{"formula": "Be2GeSiP4", "sg": "I-4", "xc": "r2SCAN", "enthalpy of formation [eV/atom]": -0.4}
{"formula": "monoclinic N₃Y₂Zr₂(311̄) slab", "sg": "C2/m", "xc": "r2SCAN", "specific surface energy [J/m2]": 1.3}
{"formula": "tetragonal NdP₂Rh₂(111) slab", "sg": "P4/nmm", "xc": "r2SCAN", "specific surface energy [J/m2]": 1.2}
{"formula": "rhombohedral InSbTe₃", "sg": "R3m", "xc": "r²SCAN+rVV10", "density [g cm⁻³]": 6.37, "ΔE vs. competing phases [meV/atom]": 18, "cohesion energy [eV/atom]": 2.83}
{"formula": "Hf5Sn3C", "sg": "P63/mcm", "xc": "r2SCAN", "volume per atom [Å³ per atom]": 19}
{"formula": "triclinic AlB₁₅Ni₈O₃₂", "sg": "P1", "xc": "r²SCAN+U", "largest site-resolved magnetic moment [Bohr magnetons]": 1.72, "magnetization [T]": 0.00, "energy gain of the FM state over the most stable alternative spin configuration [meV per magnetic atom]": -6}
{"formula": "hexagonal dipotassium monosulfide", "sg": "P6₃/mmc", "xc": "HSE06", "calculated VBM–CBM gap [eV]": 3.2}
{"formula": "tetragonal N₂Sr₂Zn", "sg": "I4/mmm", "xc": "HSE06", "calculated minimum vertical gap between the valence and conduction bands [eV]": 1.67, "density [g cm⁻³]": 4.69, "ΔE vs. competing phases [meV/atom]": -112}
{"formula": "orthorhombic S₃TeTl₂(010) slab", "sg": "Pnma", "xc": "r2SCAN", "E_vac − E_VBM [eV]": 5.0}
{"formula": "tetragonal HgMgS₄Zn₂", "sg": "I4̄2m", "xc": "HSE06", "calculated minimum vertical gap between the valence and conduction bands [eV]": 2.66, "bandgap calculated with spin–orbit coupling (SOC) [eV]": 2.64, "density [g cm⁻³]": 4.57, "ΔE vs. competing phases [meV/atom]": 18}
{"formula": "NaMg31Ge16", "sg": "I-43m", "xc": "r2SCAN", "bulk modulus [GPa]": 54}
{"formula": "Na3LiWO5", "sg": "P-1", "xc": "an optimally tuned hybrid (PBE-based, with a spin-orbit correction)", "calculated band gap indirectness (E_dir − Eg) from the optimally tuned hybrid [eV]": 0.00}